DFT results

| Crystal | Space group | System | Method | Remark | Result |
|---|---|---|---|---|---|
| ZnCd2HgTe4 | P-42m | - | Stillinger-Weber (force field) | - | polycrystalline transverse sound velocity 1.716 km s⁻¹; elastic-constant Debye temperature T_D 179.3 K |
| ZrCoGe | Cmc2_1 | - | r2SCAN+rVV10 | - | mean atomic volume 15.5 A^3/atom |
| KLaGeSe4 | P2_1 | neutral selenium vacancy (site 2 of 4), 28-atom cell | DFT-r2SCAN | - | mean outward relaxation of the nearest neighbours around the defect -0.316 Å; maximum change in position of a host atom 0.351 Å |
| LaNbPO | P4/nmm | (100) slab, 10.0 Å film | MS0 | - | work function Φ 3.32 eV |
| rubidium difluoroiodate | Pca2_1 | (100) slab, 8.4 Å film | DFT-PBEsol | - | surface energy per unit area 0.20 J m-2 |
| tungsten diarsenide | C2/m | substitutional manganese impurity at the tungsten site, 1 in 12 | DFT-HSE06 | - | substitution energy 0.05 eV |
| Zr4FeGa | P4/mcc | (110) slab, 4.6 Å film | r2SCAN+rVV10 | - | average DOS within approximately ±0.2 eV of the Fermi level 1.159 states/eV per atom |
| RbKPtTe2 | Imm2 | - | sX-LDA | - | calculated minimum vertical band gap 1.812 eV; harmonic average of the effective mass of holes over crystal directions 0.492 mₑ |
| Cu4CdHgSn2Te8 | Amm2 | - | DFT (LDA) | doubtful: it includes the strain energy of another functional's geometry | ΔE_mix vs. I-42m Cu2CdSnTe4 and I-42m Cu2HgSnTe4 -0.064 meV per atom |
| ordered Pt5In0.5Ga2.5 | P2/m | - | DFT-PBEsol | - | average DOS within approximately ±0.4 eV of the Fermi level 0.296 states/eV per atom; polycrystalline shear modulus in the Voigt-Reuss-Hill approximation 54.46 GPa; Hill-averaged Young's modulus 149.9 GPa; highest zone-center phonon frequency of the computed cell 243.4 cm⁻¹; ΔE_mix vs. Pbam Pt5Ga3 and Pbam Pt5In3 17.75 meV per atom; Poisson's ratio from the Hill-averaged bulk and shear moduli 0.376 |
| ScTa5Nb10C8 | P3m1 | middle pair | HISS | - | average DOS within approximately ±0.4 eV of the Fermi level 0.253 states/eV per atom |
| La3Pt7Ag2 | C2/m | neutral silver vacancy, 36-atom cell, from the pure elements | SevenNet-0 (machine-learned potential) | - | E_form -0.05 eV |